Simulation summary

When ZrAg$_3$Si (No. 12) is calculated with r²SCAN, the density is 8.41 g/cm³, the energy relative to competing phases is 25 meV/atom, the crystal binding energy relative to isolated atoms is 4.16 eV atom⁻¹ and the D(E$_F$) is 0.27 per eV per atom.

We ran r²SCAN on Mg3Ru2In5 (P4/mmm) and found that its density is 6.52 g/cm³, its energy relative to competing phases is 149 meV/atom, its crystal binding energy relative to isolated atoms is 3.01 eV atom⁻¹ and its D(E$_F$) is 0.35 per eV per atom.

We ran r²SCAN on Rb2CaSc2Te5 (R3m) and found that its density is 4.54 g/cm³, its energy relative to competing phases is 49 meV/atom and its crystal binding energy relative to isolated atoms is 3.81 eV atom⁻¹.

We ran r²SCAN+rVV10 on HgBe3O4 (I-42m) and found that its density is 6.79 g/cm³, its energy relative to competing phases is 297 meV/atom and its crystal binding energy relative to isolated atoms is 5.06 eV atom⁻¹.